Simulation summary

| Crystal | Space group | Case | Theory | Remark | Workfunction [eV] |
|---|---|---|---|---|---|
| Mg2Sc3Pd4(0001) slab | P-3m1, No. 164 | thickness t = 8.7 Å | DFT-HSE06 | - | 2.87 |
| YScAu2Ga2(11-20) slab | P-3m1, No. 164 | thickness t = 6.6 Å | DFT-PBEsol | - | 4.34 |
| NbNi2Al5(100) slab | I4/mmm, No. 139 | thickness t = 9.8 Å | EV93 | - | 4.10 |
| Mg2ZrTi | P4mm | (110) surface, 8.4 Å film | DFT-r2SCAN | - | 3.52 |
| Ru4Ir4Ni(110) slab | I4/mmm, No. 139 | thickness t = 11.3 Å | DFT-r2SCAN | - | 5.31 |
| Ti3Ru2Sn3 | P-62m | (10-10) surface, 12.6 Å film | DFT-r2SCAN | - | 4.17 |
| AuIn8 | I4/mmm | (100) surface, 9.8 Å film | DFT-r2SCAN | - | 3.89 |
| Ti3CuAl2(001) slab | P2/m, No. 10 | thickness t = 13.7 Å | DFT-HSE06 | - | 4.16 |
| Co2Ni3As2 | - | (010) thin film, thickness ≈ 11 Å, indices referred to the ordered cell | DFT-PBEsol | - | 4.41 |
| Mg2Co3Ga | - | (10-10) thin film, ~8 Å thick, indexed on the ordered crystal's axes, outermost Co replaced by Fe | DFT-r2SCAN | doubtful | 3.89 |
| CaY2Au3(101) slab | P4/mmm, No. 123 | thickness t = 10.1 Å | r2SCAN+SOC | - | 3.41 |
| RhCo4(110) slab | I4/mmm, No. 139 | thickness t = 7.2 Å | DFT-PBEsol | - | 4.84 |